First-principles data

Ca₂ZnBiAs [P2₁/m] by r2SCAN+rVV10 -> phonon contribution to the Helmholtz free energy (T = 50 K) 23 meV atom⁻¹, phonon contribution to the Helmholtz free energy (T = 100 K) 17 meV atom⁻¹, phonon contribution to the Helmholtz free energy (T = 200 K) -8 meV atom⁻¹, phonon contribution to the Helmholtz free energy (T = 298 K) -45 meV atom⁻¹, phonon contribution to the Helmholtz free energy (T = 600 K) -201 meV atom⁻¹, phonon contribution to the Helmholtz free energy (T = 1000 K) -468 meV atom⁻¹
PbHoCuSe₃ [Pnma] by DFT-r2SCAN -> phonon contribution to the Helmholtz free energy (T = 50 K) 19 meV atom⁻¹, phonon contribution to the Helmholtz free energy (T = 100 K) 11 meV atom⁻¹, phonon contribution to the Helmholtz free energy (T = 200 K) -18 meV atom⁻¹, phonon contribution to the Helmholtz free energy (T = 298 K) -59 meV atom⁻¹, phonon contribution to the Helmholtz free energy (T = 600 K) -228 meV atom⁻¹, phonon contribution to the Helmholtz free energy (T = 1000 K) -513 meV atom⁻¹
Ti₅Si₄ [Pnma] by DFT-r2SCAN -> phonon contribution to the Helmholtz free energy (T = 50 K) 52 meV atom⁻¹, phonon contribution to the Helmholtz free energy (T = 100 K) 51 meV atom⁻¹, phonon contribution to the Helmholtz free energy (T = 200 K) 42 meV atom⁻¹, phonon contribution to the Helmholtz free energy (T = 298 K) 24 meV atom⁻¹, phonon contribution to the Helmholtz free energy (T = 600 K) -69 meV atom⁻¹, phonon contribution to the Helmholtz free energy (T = 1000 K) -250 meV atom⁻¹
BaCu₂F₈ [C2] by DFT-r2SCAN -> phonon contribution to the Helmholtz free energy (T = 50 K) 51 meV atom⁻¹, phonon contribution to the Helmholtz free energy (T = 100 K) 47 meV atom⁻¹, phonon contribution to the Helmholtz free energy (T = 200 K) 32 meV atom⁻¹, phonon contribution to the Helmholtz free energy (T = 298 K) 8 meV atom⁻¹, phonon contribution to the Helmholtz free energy (T = 600 K) -105 meV atom⁻¹, phonon contribution to the Helmholtz free energy (T = 1000 K) -311 meV atom⁻¹
BaAuSeF [Cmme] by DFT-r2SCAN -> phonon contribution to the Helmholtz free energy (T = 50 K) 23 meV atom⁻¹, phonon contribution to the Helmholtz free energy (T = 100 K) 15 meV atom⁻¹, phonon contribution to the Helmholtz free energy (T = 200 K) -12 meV atom⁻¹, phonon contribution to the Helmholtz free energy (T = 298 K) -51 meV atom⁻¹, phonon contribution to the Helmholtz free energy (T = 600 K) -213 meV atom⁻¹, phonon contribution to the Helmholtz free energy (T = 1000 K) -488 meV atom⁻¹
Sr₄CrTaO₈ [Cmmm] by r2SCAN+U -> phonon contribution to the Helmholtz free energy (T = 50 K) 56 meV atom⁻¹, phonon contribution to the Helmholtz free energy (T = 100 K) 54 meV atom⁻¹, phonon contribution to the Helmholtz free energy (T = 200 K) 42 meV atom⁻¹, phonon contribution to the Helmholtz free energy (T = 298 K) 22 meV atom⁻¹, phonon contribution to the Helmholtz free energy (T = 600 K) -77 meV atom⁻¹, phonon contribution to the Helmholtz free energy (T = 1000 K) -266 meV atom⁻¹
MgNb₂O₆ (magnesium niobate) [P2₁/c] by DFT-r2SCAN -> phonon contribution to the Helmholtz free energy (T = 50 K) 73 meV atom⁻¹, phonon contribution to the Helmholtz free energy (T = 100 K) 72 meV atom⁻¹, phonon contribution to the Helmholtz free energy (T = 200 K) 65 meV atom⁻¹, phonon contribution to the Helmholtz free energy (T = 298 K) 51 meV atom⁻¹, phonon contribution to the Helmholtz free energy (T = 600 K) -27 meV atom⁻¹, phonon contribution to the Helmholtz free energy (T = 1000 K) -184 meV atom⁻¹
Tm2O2S [P-3m1] by DFT-r2SCAN -> phonon contribution to the Helmholtz free energy (T = 50 K) 52 meV atom⁻¹, phonon contribution to the Helmholtz free energy (T = 100 K) 50 meV atom⁻¹, phonon contribution to the Helmholtz free energy (T = 200 K) 38 meV atom⁻¹, phonon contribution to the Helmholtz free energy (T = 298 K) 18 meV atom⁻¹, phonon contribution to the Helmholtz free energy (T = 600 K) -84 meV atom⁻¹, phonon contribution to the Helmholtz free energy (T = 1000 K) -277 meV atom⁻¹
Cu6MgO8 [Fm-3m] by DFT-r2SCAN -> phonon contribution to the Helmholtz free energy (T = 50 K) 66 meV atom⁻¹, phonon contribution to the Helmholtz free energy (T = 100 K) 65 meV atom⁻¹, phonon contribution to the Helmholtz free energy (T = 200 K) 57 meV atom⁻¹, phonon contribution to the Helmholtz free energy (T = 298 K) 42 meV atom⁻¹, phonon contribution to the Helmholtz free energy (T = 600 K) -41 meV atom⁻¹, phonon contribution to the Helmholtz free energy (T = 1000 K) -206 meV atom⁻¹
AlGeS [R-3m] by r2SCAN+rVV10 -> phonon contribution to the Helmholtz free energy (T = 50 K) 45 meV atom⁻¹, phonon contribution to the Helmholtz free energy (T = 100 K) 42 meV atom⁻¹, phonon contribution to the Helmholtz free energy (T = 200 K) 29 meV atom⁻¹, phonon contribution to the Helmholtz free energy (T = 298 K) 6 meV atom⁻¹, phonon contribution to the Helmholtz free energy (T = 600 K) -105 meV atom⁻¹, phonon contribution to the Helmholtz free energy (T = 1000 K) -310 meV atom⁻¹
VSiO₃ [C2/c] by r2SCAN+U -> phonon contribution to the Helmholtz free energy (T = 50 K) 90 meV atom⁻¹, phonon contribution to the Helmholtz free energy (T = 100 K) 89 meV atom⁻¹, phonon contribution to the Helmholtz free energy (T = 200 K) 84 meV atom⁻¹, phonon contribution to the Helmholtz free energy (T = 298 K) 72 meV atom⁻¹, phonon contribution to the Helmholtz free energy (T = 600 K) 7 meV atom⁻¹, phonon contribution to the Helmholtz free energy (T = 1000 K) -133 meV atom⁻¹
delafossite CuRhO₂ by DFT-r2SCAN -> phonon contribution to the Helmholtz free energy (T = 50 K) 69 meV atom⁻¹, phonon contribution to the Helmholtz free energy (T = 100 K) 67 meV atom⁻¹, phonon contribution to the Helmholtz free energy (T = 200 K) 57 meV atom⁻¹, phonon contribution to the Helmholtz free energy (T = 298 K) 40 meV atom⁻¹, phonon contribution to the Helmholtz free energy (T = 600 K) -46 meV atom⁻¹, phonon contribution to the Helmholtz free energy (T = 1000 K) -216 meV atom⁻¹
Zn₂SnO₄ (zinc orthostannate) [Cmmm] by DFT-r2SCAN -> phonon contribution to the Helmholtz free energy (T = 50 K) 63 meV atom⁻¹, phonon contribution to the Helmholtz free energy (T = 100 K) 61 meV atom⁻¹, phonon contribution to the Helmholtz free energy (T = 200 K) 51 meV atom⁻¹, phonon contribution to the Helmholtz free energy (T = 298 K) 33 meV atom⁻¹, phonon contribution to the Helmholtz free energy (T = 600 K) -58 meV atom⁻¹, phonon contribution to the Helmholtz free energy (T = 1000 K) -234 meV atom⁻¹
hexagonal iron germanide by DFT-r2SCAN -> phonon contribution to the Helmholtz free energy (T = 50 K) 35 meV atom⁻¹, phonon contribution to the Helmholtz free energy (T = 100 K) 32 meV atom⁻¹, phonon contribution to the Helmholtz free energy (T = 200 K) 16 meV atom⁻¹, phonon contribution to the Helmholtz free energy (T = 298 K) -10 meV atom⁻¹, phonon contribution to the Helmholtz free energy (T = 600 K) -133 meV atom⁻¹, phonon contribution to the Helmholtz free energy (T = 1000 K) -356 meV atom⁻¹
K₂NiF₆ (potassium hexafluoronickelate) [Fm-3m] by r2SCAN+U -> phonon contribution to the Helmholtz free energy (T = 50 K) 52 meV atom⁻¹, phonon contribution to the Helmholtz free energy (T = 100 K) 49 meV atom⁻¹, phonon contribution to the Helmholtz free energy (T = 200 K) 34 meV atom⁻¹, phonon contribution to the Helmholtz free energy (T = 298 K) 11 meV atom⁻¹, phonon contribution to the Helmholtz free energy (T = 600 K) -99 meV atom⁻¹, phonon contribution to the Helmholtz free energy (T = 1000 K) -301 meV atom⁻¹
ordered Ge₀.₅Si₀.₅O₂ [P3₁21] by DFT-r2SCAN -> phonon contribution to the Helmholtz free energy (T = 50 K) 92 meV atom⁻¹, phonon contribution to the Helmholtz free energy (T = 100 K) 91 meV atom⁻¹, phonon contribution to the Helmholtz free energy (T = 200 K) 83 meV atom⁻¹, phonon contribution to the Helmholtz free energy (T = 298 K) 70 meV atom⁻¹, phonon contribution to the Helmholtz free energy (T = 600 K) -3 meV atom⁻¹, phonon contribution to the Helmholtz free energy (T = 1000 K) -151 meV atom⁻¹
TiRh3 [Pm-3m] by DFT-r2SCAN -> phonon contribution to the Helmholtz free energy (T = 50 K) 32 meV atom⁻¹, phonon contribution to the Helmholtz free energy (T = 100 K) 30 meV atom⁻¹, phonon contribution to the Helmholtz free energy (T = 200 K) 13 meV atom⁻¹, phonon contribution to the Helmholtz free energy (T = 298 K) -14 meV atom⁻¹, phonon contribution to the Helmholtz free energy (T = 600 K) -140 meV atom⁻¹, phonon contribution to the Helmholtz free energy (T = 1000 K) -366 meV atom⁻¹
LaIr2As2 [P4/nmm] by DFT-r2SCAN -> phonon contribution to the Helmholtz free energy (T = 50 K) 26 meV atom⁻¹, phonon contribution to the Helmholtz free energy (T = 100 K) 21 meV atom⁻¹, phonon contribution to the Helmholtz free energy (T = 200 K) -1 meV atom⁻¹, phonon contribution to the Helmholtz free energy (T = 298 K) -34 meV atom⁻¹, phonon contribution to the Helmholtz free energy (T = 600 K) -179 meV atom⁻¹, phonon contribution to the Helmholtz free energy (T = 1000 K) -432 meV atom⁻¹
BaO (barium monoxide) [P6₃/mmc] by r2SCAN+rVV10 -> phonon contribution to the Helmholtz free energy (T = 50 K) 32 meV atom⁻¹, phonon contribution to the Helmholtz free energy (T = 100 K) 28 meV atom⁻¹, phonon contribution to the Helmholtz free energy (T = 200 K) 7 meV atom⁻¹, phonon contribution to the Helmholtz free energy (T = 298 K) -23 meV atom⁻¹, phonon contribution to the Helmholtz free energy (T = 600 K) -160 meV atom⁻¹, phonon contribution to the Helmholtz free energy (T = 1000 K) -401 meV atom⁻¹
Er4YAl15 [R-3m] by DFT-r2SCAN -> phonon contribution to the Helmholtz free energy (T = 50 K) 39 meV atom⁻¹, phonon contribution to the Helmholtz free energy (T = 100 K) 37 meV atom⁻¹, phonon contribution to the Helmholtz free energy (T = 200 K) 23 meV atom⁻¹, phonon contribution to the Helmholtz free energy (T = 298 K) 0.0 meV atom⁻¹, phonon contribution to the Helmholtz free energy (T = 600 K) -114 meV atom⁻¹, phonon contribution to the Helmholtz free energy (T = 1000 K) -325 meV atom⁻¹
PbSe2O5 [P21/c] by DFT-r2SCAN -> phonon contribution to the Helmholtz free energy (T = 50 K) 58 meV atom⁻¹, phonon contribution to the Helmholtz free energy (T = 100 K) 54 meV atom⁻¹, phonon contribution to the Helmholtz free energy (T = 200 K) 37 meV atom⁻¹, phonon contribution to the Helmholtz free energy (T = 298 K) 13 meV atom⁻¹, phonon contribution to the Helmholtz free energy (T = 600 K) -100 meV atom⁻¹, phonon contribution to the Helmholtz free energy (T = 1000 K) -305 meV atom⁻¹
La₂HfSe₅ [Pnma] by DFT-r2SCAN -> phonon contribution to the Helmholtz free energy (T = 50 K) 23 meV atom⁻¹, phonon contribution to the Helmholtz free energy (T = 100 K) 18 meV atom⁻¹, phonon contribution to the Helmholtz free energy (T = 200 K) -6 meV atom⁻¹, phonon contribution to the Helmholtz free energy (T = 298 K) -42 meV atom⁻¹, phonon contribution to the Helmholtz free energy (T = 600 K) -194 meV atom⁻¹, phonon contribution to the Helmholtz free energy (T = 1000 K) -457 meV atom⁻¹
Ti5GeSb2 [I4/mcm] by DFT-r2SCAN -> phonon contribution to the Helmholtz free energy (T = 50 K) 36 meV atom⁻¹, phonon contribution to the Helmholtz free energy (T = 100 K) 33 meV atom⁻¹, phonon contribution to the Helmholtz free energy (T = 200 K) 18 meV atom⁻¹, phonon contribution to the Helmholtz free energy (T = 298 K) -8 meV atom⁻¹, phonon contribution to the Helmholtz free energy (T = 600 K) -130 meV atom⁻¹, phonon contribution to the Helmholtz free energy (T = 1000 K) -350 meV atom⁻¹
AlCrSbO₆ [P4₂nm] by r2SCAN+U -> phonon contribution to the Helmholtz free energy (T = 50 K) 82 meV atom⁻¹, phonon contribution to the Helmholtz free energy (T = 100 K) 81 meV atom⁻¹, phonon contribution to the Helmholtz free energy (T = 200 K) 76 meV atom⁻¹, phonon contribution to the Helmholtz free energy (T = 298 K) 65 meV atom⁻¹, phonon contribution to the Helmholtz free energy (T = 600 K) -2 meV atom⁻¹, phonon contribution to the Helmholtz free energy (T = 1000 K) -143 meV atom⁻¹